Task: estimate the RPBE//rev-vdW-DF2 result for the reaction MoO2Br2* → MoO2Br* + Br* on Mo(111) (remark: this method puts whole depositions too far uphill).
Answer: energy of reaction with all species adsorbed separately -0.69 eV

Task: estimate the r2SCAN+rVV10//rev-vdW-DF2 result for the reaction AlH(N(CH3)2)2* → AlH(N(CH3)2)* + N(CH3)2* on Al/Sc-terminated Al3Sc(111) (remark: this method puts whole depositions too far uphill).
Answer: energy of reaction with all species adsorbed separately 0.18 eV

Task: estimate the rev-vdW-DF2 result for the CH2NCC* fragmentation step giving CH2* + CCN* on a NiSi(111) slab with an Ni/Si mixed termination (remark: not checked against measurements).
Answer: energy of reaction with all species adsorbed separately -0.79 eV

Task: estimate the RPBE//rev-vdW-DF2 result for the dissociation of adsorbed CH3C(O)CCCH2 into adsorbed CH3CCCCH2 and adsorbed O on the Ru/Si-terminated (110) surface of CsCl-type RuSi (remark: not checked against measurements).
Answer: energy of reaction with all species adsorbed separately 0.72 eV